Simulation summary

Si4O5N2 on Si(001), added Cl atom (bonded to 1 Si at 2.07 Å; 4.3 Å into the amorphous Si4O5N2 from the interface) at a Si dangling bond (backed by two N and one O) with added Cl (charge 0; 4.2 Å into the amorphous Si4O5N2 from the interface) in a stack by HSE06 (remark: one small model of the interface) → ground-state intrinsic atomic orbital charge q_IAO of Cl -0.30 e
AlI3 adsorbed on Al/Sc-terminated Al3Sc(111) precovered with 2.5 (MeCp) per nm², 2.03 nm² cell by RPBE//rev-vdW-DF2 (remark: the same calculation in rev-vdW-DF2 missed its lab check on clean surfaces; the surface itself rearranges; it may split as it lands; may include a further rebuilding of the surface) → Ead (negative = bound) 0.43 eV
missing O atom with H added, near the boundary of amorphous HfO2 on amorphous Al2O3, 1.9 Å into the amorphous HfO2 from interface 1 by HSE06 (remark: one site in one model; a metastable level; this method missed its lab check) → thermodynamic charge-state transition energy (+1/0) measured from the valence band top of amorphous HfO2 4.41 eV, thermodynamic charge-state transition energy (0/-1) measured from the valence band top of amorphous HfO2 4.19 eV
Ar migration along the fcc Rh Σ11 (113)[1-10] symmetric tilt GB by PBEsol (remark: the same calculation in r2SCAN missed its lab check) → total activation energy for diffusion along [1-10] 2.49 eV, total activation energy for diffusion along [33-2] 3.13 eV, activation energy in the easiest direction minus the bulk value -0.62 eV, lowest grain-boundary diffusion activation energy relative to bulk, including the segregation energy -1.48 eV
zincblende zinc telluride, O atom occupying a Te lattice site (OTe), neutral, O relaxed off the site, 1e20 defects/cm³ by HSE06 (partly with r2SCAN force constants) + T-matrix and Boltzmann transport (remark: the same calculation in r2SCAN missed its lab check) → mode-averaged phonon-defect scattering rate at ν = 0.5 THz 0.44 ns⁻¹, mode-averaged phonon-defect scattering rate at ν = 1 THz 15 ns⁻¹, mode-averaged phonon-defect scattering rate at ν = 1.5 THz 47 ns⁻¹, mode-averaged phonon-defect scattering rate at ν = 2 THz 79 ns⁻¹
(101) face of α-cristobalite (SiO2) bearing 4.9 single silanols (≡Si–OH) per square nanometre, reaction O-BH2* + H2O → O-BH(OH)* + H2 (co-reactant's ligand exchange; following O-H* + BH3 → O-BH2* + H2; the grafted B is bonded to one O of the surface), 1.63 nm² cell by RPBE//r2SCAN+rVV10 (remark: r2SCAN+rVV10 missed its lab check on barriers) → forward barrier from the adsorbed state 0.80 eV, ETS relative to the separated reactants 0.33 eV, backward activation energy from the adsorbed product complex 1.48 eV
decomposition of SiH3N(CH3)2* to N(CH3)2* + SiH3* on C54-structured TiSi2(111) with Si termination and a precoverage of 17.6 Ti/nm², 1.36 nm² cell by RPBE//rev-vdW-DF2 (remark: the program warned about an electronic state) → transition-state energy referenced to the vapour-phase reactant -1.35 eV
diamond cubic Si (Fd-3m), N on Si's site next to Pt on Si's site, net spin 0 μB at charge +1 and 1 μB at charge 0 by DD-r2SCAN + one-dimensional multiphonon theory with HSE06 coupling (remark: one charge is never the lowest (negative U); from an extrapolated curve; other routes probably dominate; such values missed their lab check badly, and real capture can be far faster) → direct multiphonon-emission cross section for conduction-band electron capture at 300 K, q = +1 6.3e-22 cm², direct nonradiative multiphonon hole capture cross section at T = 300 K, initial charge state 0 1.1e-18 cm²
ordered Ga0.5Al0.5Sb (P-4m2), Ru atom occupying a Ga lattice site (RuGa), an ordered alloy by G₀W₀@r2SCAN + r2SCAN+rVV10 relaxation energies (remark: spin-orbit coupling matters here, and is left out; less sure for a partly filled d or f shell; not converged with the cell's size; not checked against measurements) → (0/+) defect level above the top of the valence band 0.61 eV
hydroxylated monoclinic ZrO2(-111), with 4.5 bridging OH per nm², O atom (bonded to H and S; donating an H bond to O) of intact adsorbed MeSO3H, coverage 0.75 per nm² by PBEsol ΔSCF on r2SCAN+rVV10 geometries (remark: its lab check passed, but had no case like this; at best metastable, as a reacted form is lower; a bond of the surface opens) → EB(O 1s) (adsorbate-free surface E_vac = 0, calibrated to one experimental line) 537.79 eV, oxygen 1s core-electron binding energy shift (ΔCEBE) from the same level in the substrate 2.97 eV
Be-doped GaSb (F-43m, 6.25% of Ga sites substituted, 1.1×10²¹ cm⁻³), periodic array of neutral dopants, at the undoped r2SCAN+rVV10 lattice, no spin-orbit coupling by TASK on r2SCAN geometries (remark: not checked against measurements) → depth of the Fermi level below the VBM (pristine host, same hole density, compensating jellium) 0.413 eV
FE Hf0.5Zr0.5O2(001) (Pca2_1) between Si-terminated CoSi2(001) plates with no voltage across them, 8 cation planes thick, ordered alloy, fluorite-type CoSi2 strained to fit the film, abrupt single-domain model, polarization counted from cubic fluorite, with 1/2 O removed and 1/2 F added for each outermost cation at its top interface, polarized toward the top interface by RPBE on r2SCAN+rVV10 geometries (remark: not checked against measurements; the electrode is strained by up to 5.1%) → shift in the top-electrode electron injection barrier, referenced to the stoichiometric interface 0.32 eV
adsorbate-free Ge(100) with buckled Ge-Ge dimers in a p(2×2) arrangement, Cl atom (bonded to Si; Cl-Si 2.04 Å; one of 4 alike) of intact adsorbed Si2Cl6, coverage 0.78 per nm² by r2SCAN on r2SCAN+rVV10 geometries (remark: at best metastable, as a reacted form is lower) → ground-state partial charge on Cl from Bader analysis -0.73 e, net Bader charge of the core-ionized chlorine atom, core-hole charge included 0.01 e, Bader electrons gained by the adsorbate upon core-hole creation (overestimates the charge transfer) 0.37, difference between the highest and lowest initial-state Cl 2p3/2 shifts of like atoms 0.36 eV
wurtzite gallium mononitride (P6_3mc), B–Mn complex (BGa–MnGa), charge +1, spin 3/2, about C1 symmetry, nucleus: Ga with 4 N at 1.94 to 1.98 Å, 3.12 Å from the atom with the most spin by DD-PBE0 on HSE06 geometries (remark: the isotropic part lacks core polarization) → A_iso(⁶⁹Ga) 26.9 MHz, dipolar hyperfine coupling T(⁶⁹Ga) (A∥ = A_iso + 2T) 1.64 MHz
BN (F-43m), Mn on B's site, charge 0, spin 2, about D2d symmetry, nucleus: B with 4 N at 1.54 to 1.58 Å, 2.6 Å from the atom with the most spin, mean of 8 alike by PBEsol on HSE06 geometries (remark: the ground state is unsure; the sign means little, as η is near 1) → boron-11 quadrupole coupling constant (QCC) -0.23 MHz
wolfram (W) (Im-3m), freestanding 1.12-nm-thick (110)-oriented thin film, 5 atomic layers, with 7 N atoms/nm² adsorbed in an ordered layer on the top face, 300 K, current along [001] by PBEsol on rescaled r2SCAN geometries (remark: not checked against measurements) → ballistic-limit G/W 12.6 G₀/nm, ballistic conductance normalised to cross-sectional area 0.876 ×10¹⁵ S/m², ballistic G/A as a fraction of the bulk value 0.885, relative conductivity σ/σ_bulk (constant-τ approximation, same τ for both) 0.607, ballistic conductance relative to the clean film along the same crystal direction 0.683
a-In-Zn-O (cation ratio In:Zn = 1:2), O atom (bonded to 3 In; 3.24 Å from the defect) at an O vacancy holding one H (charge +1; as H on metal; the missing O was bonded to 2 In and 2 Zn; nearest metals Zn at 1.9 Å, In at 2.3 Å, Zn at 2.6 Å, In at 2.7 Å and Zn at 3.1 Å) by r2SCAN (remark: not checked against measurements; a learned potential made the glass; without the cell's charged background, about 0.2 eV higher per unit of positive charge; with the core hole its sign may differ) → initial-state O 1s core-level binding energy shift relative to the O average in the defect-free film -0.13 eV, ΔEB(O 1s, initial state) with respect to the same site in the defect-free cell 0.02 eV
ordered In0.5Al0.5P (P-4m2), Pd at an interstitial site (Pd_i), with the pure elements as reservoirs by r2SCAN with HSE06 band edges (remark: a lower state may be missing; not checked against measurements) → E_form (EF at midgap) 0.72 eV, stable charge state q at midgap EF 0.00 e
the first transition state in the aqueous cleavage of the Hf-O bond of Hf(OH)3-OTi(OH)3 (a cluster model of doped or mixed HfO2) by HF with H3O⁺, 3 further explicit waters, etchant at 1 mol/L, its parts already together, a path on which the metal first binds the new group; at this point: Hf-F forms by ωB97M-V/SMD//B3LYP-D4 → Hf–O(leaving group) Wiberg bond index 0.60
HfZrO4 (Pc), W on Hf's site next to interstitial H, net spin 1 μB at charge 0 and 2 μB at charge -1, in a metastable form at charge 0 by r2SCAN (remark: such values missed their lab check) → E_rel (q = 0, from the q = -1 geometry) 1.01 eV, SHR in charge state 0, from the geometry of charge state -1 23, ħΩ (charge 0, 0/-1 configuration coordinate) 37 meV, E_rel (q = -1, from the q = 0 geometry) 0.99 eV, SHR in charge state -1, from the geometry of charge state 0 23, ħΩ (charge -1, 0/-1 configuration coordinate) 35 meV
intermediate 2 of the aqueous WO2(OH)-OWO2OH + H3PO4 reaction (W-O bond breaking, cluster model of WO3), 4 further explicit waters, etchant at 1 mol/L, a path on which the metal first binds the new group; at this point: with the bond whole and a new group other than water on the metal by ωB97M-V/SMD//B3LYP-D4 → W–O(leaving group) Wiberg bond index 0.91, IAO atomic charge at the W centre 2.04 e, IAO partial charge of the leaving oxygen atom -0.79 e
pristine (111) facet of Ag, ordered monolayer of the amine C18H39N (R-NH2 → RNH2*, R = octadecyl), 3.97 molecules per nm², 2 per cell by r2SCAN+rVV10 on rev-vdW-DF2 geometries (remark: not checked against measurements; not every molecule is bonded to the surface) → ΔE_rxn per molecule (vs uncoated surface + gas, negative if favourable) -2.05 eV
rupture of the Si-O bond between SiF3 and OAl(OH)3 in the monoanionic Al silicate cluster by the OH⁻ anion in water, 3 further explicit waters, etchant at 1 mol/L, associative path by ωB97M-V/SMD//B3LYP-D4 (remark: this method missed its lab check; continuum solvation is poor at so high a charge; includes the metal's uptake of water; the metal may hold too few waters; forms with a further bridge, which can be much lower, were left out) → G(INT4, adduct) − G(separated reactants) at 25 °C 8.1 kJ/mol, ΔG of the fifth intermediate (adduct) vs. separated reactants at 25 °C -12.8 kJ/mol, free-energy change at 25 °C on going from the separated reactants to the sixth transition state (cleavage of the Si-O bond) 2.8 kJ/mol, Gibbs free energy of the product complex relative to the separated reactants at 25 °C -29.6 kJ/mol
a regular Si-O bond near the interface of amorphous Al2O3 on amorphous SiO2, 0.4 Å into the amorphous Al2O3 from interface 1, total charge 0, reaction: Si-O + H2 → Si-H + H-O by r2SCAN+rVV10 (remark: one path at one site in one model; more than one step, with one saddle converged; not checked against measurements) → ETS relative to neutral site + H2(g) 2.98 eV